Computed values

## C13H14Br2 [P-1]
r²SCAN+rVV10 shifted to the HSE06 gap results
refractive index at long wavelengths: 1.70
electronic permittivity: 2.88
refractive index at 589 nm: 1.72
birefringence at long wavelengths: 0.086
birefringence at 589 nm: 0.094
Abbe number: 45

## indium(I) selenide [C2/m, #12]
r²SCAN+rVV10 results
field gradient Vzz (Se): -3.98 ×10²¹ V/m²
field gradient's asymmetry (Se): 0.32

## Rb4Ce3US8 [R-3m]
r²SCAN+rVV10 results
sizes of spin moments (with spin-orbit coupling, Ce): 1.01 μB
sizes of spin moments (with spin-orbit coupling, U): 2.42 μB
net spin moment (with spin-orbit coupling): 5.85 μB per formula unit

## Sr2Pd7Al12 [P-6, #174]
DFT-r2SCAN results
interband ε2 (0.5 eV): 78
interband ε2 (0.75 eV): 43
interband ε2 (1 eV): 34
interband ε2 (1.25 eV): 27
interband ε2 (1.5 eV): 25
interband ε2 (2 eV): 18

## Ni3Pd3Ge2Si [P-62m, #189]
DFT-r2SCAN results
permittivity at 633 nm (ε1): -0.46
permittivity at 633 nm (ε2): 19

## BaPt2Ga4 [Immm, #71]
DFT-r2SCAN results
mean Bader charge (Ba): 1.21 e
mean Bader charge (Pt): -1.18 e
mean Bader charge (Ga): 0.28 e

## Rb2Si2S5 [C2/c, #15]
r²SCAN+rVV10 results
electron density of states mass: 1.4 m_e
effective density of conduction states at 300 K: 4e+19 per cm³
distance to the next conduction band: 0.02 eV
hole mass: 4.7 m_e
hole density of states mass: 7.2 m_e
effective density of valence states at 300 K: 4.8e+20 per cm³

## PdCuAgAu [P4mm, #99]
DFT-r2SCAN results
resistivity times mean free path along worst axis: 11.3 ×10⁻¹⁶ Ω m²

## BaAu3Sn4 [P4/mmm, #123], tin-119 Mössbauer spectra
DFT-r2SCAN results
isomer shift against CaSnO3 or SnO2 (Sn): 2.35 mm/s
quadrupole splitting (Sn): -0.31 mm/s
field gradient Vzz (Sn): 3.47 ×10²¹ V/m²
field gradient's asymmetry (Sn): 0.76

## Na3BaCa2BiSb2 [Amm2, #38]
r²SCAN shifted to the HSE06 gap+SOC results
refractive index at long wavelengths: 3.04
electronic permittivity: 9.25
refractive index at 589 nm: 3.96
birefringence at long wavelengths: 0.030
birefringence at 589 nm: 0.608
onset of direct absorption at 1 per μm: 1.47 eV

## CaMgTl2 [Fm-3m, #225]
DFT-r2SCAN results
states at the Fermi level: 0.22 per eV per atom

## Pd9SnBi2 [P4/mmm, #123]
DFT-r2SCAN results
mean Bader charge (Pd): -0.24 e
mean Bader charge (Sn): 0.86 e
mean Bader charge (Bi): 0.65 e

## Sc2Pt2Zn3 [C2/m]
DFT-r2SCAN results
permittivity at 633 nm (ε1): -5.5
permittivity at 633 nm (ε2): 15

## LaPd2Au10 [Fmmm, #69]
DFT-r2SCAN results
interband ε2 (0.5 eV): 70
interband ε2 (0.75 eV): 61
interband ε2 (1 eV): 38
interband ε2 (1.25 eV): 26
interband ε2 (1.5 eV): 20
interband ε2 (2 eV): 18

## Y5GeBi4 [I4/m]
r²SCAN+rVV10 results
mean Bader charge (Y): 1.69 e
mean Bader charge (Ge): -1.99 e
mean Bader charge (Bi): -1.62 e

## Tl2CeSnTe4 [P2/m]
r²SCAN+rVV10 results
states at the Fermi level per eV per atom of its element (Te 5s): 0.005
states at the Fermi level per eV per atom of its element (Te 5p): 0.37

## KTl2Rh3F12 [R-3m, #166]
DFT-HSE06 results
calculated band gap: 3.2 eV

## LiCoS2 [P-3m1, #164]
DFT-r2SCAN results
mean Bader basin volume (Li): 3.5 Å³
mean Bader basin volume (Co): 9.1 Å³
mean Bader basin volume (S): 22.1 Å³

## BaCu2Zn [Pmmn, #59]
DFT-r2SCAN results
formation energy: -0.1 eV/atom

## SrTaF7 [P2_1/m, #11]
r²SCAN shifted to the HSE06 gap results
refractive index at 589 nm (along b): 1.56
refractive index at 589 nm (at 8° from a): 1.56
refractive index at 589 nm (nearly perpendicular to the ab plane): 1.57

## Sc5Mg2Ni2Cu [P4/mbm, #127]
DFT-r2SCAN results
field gradient Vzz (Mg): -0.36 ×10²¹ V/m²
field gradient's asymmetry (Mg): 0.73
quadrupole coupling size (Mg): 1.74 MHz
highest NQR line (Mg): 0.481 MHz
field gradient Vzz (Ni): 4.82 ×10²¹ V/m²
field gradient's asymmetry (Ni): 0.97

## basic lead chromate [C2/m, #12]
DFT-r2SCAN results
elastic constant (C46): 1.9 GPa

## Ba2MnAlTe5 [Cmc2_1, #36]
r²SCAN+rVV10 results
nearest neighbours (Al–Te): 2.57 Å
nearest neighbours (Mn–Te): 2.72 Å
nearest neighbours (Ba–Te): 3.40 Å

## Sr2YCu2NbO8 [P4/mmm, #123]
DFT-r2SCAN results
electrons per atom (filled shells, Y 4d): 1.2
band centre from the valence band top (filled shells, Y 4d): -3.67 eV
electrons per atom (filled shells, Cu 3d): 9.2
band centre from the valence band top (filled shells, Cu 3d): -2.45 eV
electrons per atom (filled shells, Nb 4d): 2.5
band centre from the valence band top (filled shells, Nb 4d): -5.17 eV